| Formula | System | Functional | Remark | Result |
|---|---|---|---|---|
| short-circuited TiB2(0001)/Hf0.5Zr0.5O2(001)/TiB2(0001) capacitor with a polar Pca2_1 film and Ti-terminated electrodes | 8 cation planes thick, ordered alloy, AlB2-type TiB2 strained to fit the film, abrupt single-domain model, polarization counted from cubic fluorite, at the interface that the polarization points toward | r²SCAN+rVV10 | not checked against measurements; the film reconstructed here | Zr(film)–Ti(electrode) contacts per unit interface area 13.9 per nm²; minimum Zr(film)–Ti(electrode) interatomic distance d_min 2.89 angstrom; avg. contact length, film Zr to electrode Ti 3.27 angstrom |
| gas-phase reaction Ru(C2H5)Cp(CO) + SiH3NHSiH3 → RuH(N(SiH3)2)(C2H5)Cp(CO) | second reactant: a molecular model of an imide bridge; surface modeled: silicon nitride | PW6B95-D3(BJ)//ωB97X-D3(BJ) | not checked against measurements | activation enthalpy ΔH‡ at 298 K for the singlet pathway from isolated reactants 66.6 kJ/mol |